Compound; Case; Method; Remark; IIR per cell (E ⊥ surface) [km/mol]
amorphous SiO2 slab bearing 4.1 OH per square nanometer of surface; band of the symmetric N-C stretch of CH3 bonded to N (one mode per cell) at the reacting site after the step O-H* + SiMe3(NMe2) → O-SiMe2(NMe2)* + CH4, 1.5 nm² supercell; rev-vdW-DF2; "not checked against measurements; one small patch, and a learned potential made the glass; the product may have lower forms"; 1.4
clean Si(001)-(2×1) surface; band of the bend of GeH bonded to three Si (2 modes per cell) at the reacting site after the step SnH4(g) → SnH3* + H* (at neighbouring atoms of two dimers in one row (bare Ge and bare Ge)), 2.4 nm² supercell; PBEsol; "not checked against measurements; the product may have lower forms"; 0.3
uncovered (111) face of iridium; "band of the antisymmetric deformation of CH3 bonded to Si (mixed with the antisymmetric deformation of CH3 bonded to N; umbrella of CH3 bonded to N; 5 modes per cell) at the reacting site after the step SiMe3* → SiMe2* + Me* (earlier: SiMe3(NMe2) dissociates at its bond to NMe2), 1.0 nm² supercell"; rev-vdW-DF2; "not checked against measurements; the product may have lower forms"; 1.2
Ru(0001), with a quarter layer of O in hcp hollows (2×2); band of the antisymmetric W-F stretch of F bonded to W (one mode per cell) at the reacting site after the step WF6 → WF5* + F*, 1.0 nm² cell; PBEsol; "not checked against measurements; the product may have lower forms"; 2.1
β-Si3N4(0001) (NH2: 6.0 nm⁻², NH: 6.0 nm⁻²); "band of the N-C stretch of CH2 bonded to C and N (mixed with the N-C stretch of CH3 bonded to N; the higher in wavenumber of 2 such; one mode per cell) at the reacting site before the step N-Hf(NH2)(NEtMe)2* + NH3 → N-Hf(NH2)2(NEtMe)* + HNEtMe (earlier: Hf(NEtMe)4 binds at N-H and loses NEtMe as HNEtMe, then NH3 replaces the grafted group's NEtMe with NH2, releasing HNEtMe), 1.5 nm² supercell"; r2SCAN+rVV10; not checked against measurements; 11